First-principles data

With DFT-HSE06, we obtain for oxygen vacancy near the a-SiO2/a-InGaZnO4 interface (model 2) (mixed Ga/In coordination (3 Ga, 1 In), 5.5 Å inside a-InGaZnO4 from interface 2) (remark: one site in one model; one charge is only metastable; the glass itself may hold the carrier; not converged with the cell's size; this method missed its lab check) a +1/0 trap level above the valence band edge of amorphous InGaZnO4 of 2.78 eV, a trap level (+1/0) below EC of a-InGaZnO4 of -0.16 eV, a +1/0 trap level above the valence band edge of amorphous SiO2 of 3.53 eV and a trap level (+1/0) below EC of a-SiO2 of 3.94 eV.